Calculated properties

Formula  Symmetry  Theory  Magnetization M [Bohr magnetons per atom]
UZnAsN  R-3m  DFT-r2SCAN  0.50
Cu₂HfCl₆  R3̄  HSE06+D3  0.00